formula; symmetry; case; method; surface formation energy [J/m²]
GeSiO4; C2221; (110) surface, 10.2 Å film; GGA-PBE; 1.03
ordered Ga₀.₄Al₀.₆P(010); Cm, No. 8; d_slab = 5.8 Å; GGA-PBEsol; 1.00